[r2SCAN on r2SCAN+rVV10 geometries] bare monoclinic HfO2(-111), surface O atom (bonded to 2 Hf, and to Si of the adsorbate; 0.1 Å above the adsorbate-free surface's top heavy atom) beside intact adsorbed Si2Cl6, coverage 0.76 per nm² (remark: at best metastable, as a reacted form is lower): Bader charge of O (ground state) = -1.49 e, Bader charge of O (with the core hole, counting its charge) = -0.89 e